2H-WS2 (space group P63/mmc) with Cl replacing 1.56% of the S atoms (5.7×10²⁰ cm⁻³), bulk layered crystal, periodic neutral dopants, undoped r2SCAN+rVV10 lattice, site symmetry m, no SOC by r²SCAN on r²SCAN+rVV10 geometries (remark: not checked against measurements; another form is close in energy, and other methods may prefer it) => doped-to-undoped conduction band velocity ratio at the filling level for one electron per dopant, corrected for supercell band folding 0.88, conduction-band spectral weight after unfolding, at the energy one electron per impurity atom would reach 90 %, Cl character of the CB (at EF for 1 e⁻ per dopant) 1.6 %, projected weight of the undoped conduction band on the atom to be replaced, at the level one electron per dopant would reach 0.3 %